{"formula": "hafnium zirconium oxide HfZr3O", "sg": "R-3, #148", "xc": "r²SCAN", "D_calc [g/cm^3]": 8.23, "decomposition energy (negative if stable) [meV per atom]": 2, "E_coh per atom [eV atom⁻¹]": 6.47, "D(EF) [per eV per atom]": 0.30}
{"formula": "ordered CdSnAs1.5P0.5", "sg": "C2, #5", "xc": "the study of doping limits (r²SCAN+rVV10, against HSE06's band edges)", "n-type pinning energy below the CBM [eV]": -0.65, "p-type pinning energy relative to the VBM [eV]": -0.03}
{"formula": "Sc-Pd compound Sc5Pd3", "sg": "P63/mcm, #193", "case": "(10-12) surface plane", "xc": "r²SCAN", "γ_surf [J/m^2]": 1.19}
{"formula": "sodium palladium oxide NaPd3O4", "sg": "Pm-3n, #223", "xc": "r²SCAN", "E_f [eV atom⁻¹]": -0.91}
{"formula": "Pr2CdSi2", "sg": "P4/mbm", "xc": "r²SCAN", "atomic volume [Å3/atom]": 24.2}
{"formula": "ZrP2O7", "sg": "Pa-3, #205", "xc": "r²SCAN", "D_calc [g/cm^3]": 2.90, "decomposition energy (negative if stable) [meV per atom]": 18, "E_coh per atom [eV atom⁻¹]": 6.08, "measured": "density 3.135 g/cm³ (cubic)"}
{"formula": "silver iridium telluride AgIrTe4", "sg": "P2/m, #10", "xc": "HSE", "calculated E_gap [eV]": 0.00}
{"formula": "sodium silicide NaSi", "sg": "C2/c, #15", "xc": "r²SCAN", "net magnetization [μB per atom]": 0.00}
{"formula": "ScNi2Sb2", "sg": "P4/nmm", "xc": "RPBE", "RPBE-calculated chlorine adsorption energy ΔE_Cl* [eV]": -1.73, "RPBE adsorption energy of H relative to that of Cl [eV]": 1.13}
{"formula": "potassium strontium lead chloride K8SrPb3Cl16", "sg": "C2/m, #12", "xc": "r²SCAN+rVV10", "shear modulus of elasticity [GPa]": 9, "E-modulus [GPa]": 24}
{"formula": "anti-rutile Ti2N", "case": "(111) surface plane", "xc": "r²SCAN", "γ_surf [J/m^2]": 2.49}
{"formula": "hexagonal Laves phase ZrAl2", "case": "(20-23) surface plane", "xc": "r²SCAN", "γ_surf [J/m^2]": 1.92}
{"formula": "KNaNdNbO5", "sg": "P4/nmm", "xc": "r²SCAN+rVV10", "shear modulus of elasticity [GPa]": 41, "E-modulus [GPa]": 106}
{"formula": "cerium neodymium oxide Ce2Nd2O7", "sg": "Cmcm, #63", "xc": "G0W0 with the Bethe-Salpeter equation (from r²SCAN)", "remark": "4f levels left out", "calculated Eg^opt (G0W0+BSE) [eV]": 3.01, "G0W0-BSE energy of the first direct exciton [eV]": 3.06, "calculated exciton binding energy included in the optical gap [eV]": 0.78}
{"formula": "Nb-Pd-Al compound NbPd6Al", "sg": "P4/mmm, #123", "xc": "RPBE", "remark": "−1.76 eV on another face", "RPBE-calculated sulfur adsorption energy ΔE_S* [eV]": -2.121}
{"formula": "barium zirconium oxide BaZr2O5", "sg": "Pnma, #62", "case": "(100) surface plane", "xc": "r²SCAN", "ionisation energy [eV]": 4.91}
{"formula": "GaMo4Te4Se4", "sg": "F-43m, #216", "xc": "r²SCAN+rVV10", "remark": "the magnetic order is undecided", "net magnetization [μB per atom]": 0.08}
{"formula": "indium tantalum selenide In7TaSe20", "sg": "P1, #1", "case": "(010) surface plane", "xc": "r²SCAN+rVV10", "γ_surf [J/m^2]": 0.15}
{"formula": "yttrium scandium nitride YSc2N3", "sg": "C2/m, #12", "case": "(10-1) surface plane", "xc": "r²SCAN", "γ_surf [J/m^2]": 1.20}
{"formula": "sodium holmium hafnium oxide NaHoHf2O6", "sg": "Imm2, #44", "xc": "HSE", "remark": "4f levels left out", "calculated direct band gap [eV]": 6.07}
{"formula": "FeAl24B7N32", "sg": "P1, #1", "xc": "r²SCAN", "atomic volume [Å3/atom]": 9.8}
{"formula": "Mg-Ir-Sn compound Mg3Ir4Sn", "sg": "Im-3m, #229", "xc": "r²SCAN", "E_f [eV atom⁻¹]": -0.41}
{"formula": "CuGaSeS", "sg": "I212121, #24", "case": "arsenic incorporated on the sulfur sublattice", "xc": "the study of a defect (r²SCAN, against HSE06's band edges)", "defect formation energy E_f (EF at midgap, most favorable chemical potentials) [eV]": 0.55}
{"formula": "sodium manganese chromium oxide Na2MnCr2O6", "sg": "Cmcm, #63", "xc": "r²SCAN+U", "E_f [eV atom⁻¹]": -2.19}